Computed values

[DFT (PBEsol)] iron cobalt boride (Fe₂Co₂₁B₆) in #225: magnetic moment per atom = 1.0 Bohr magnetons per atom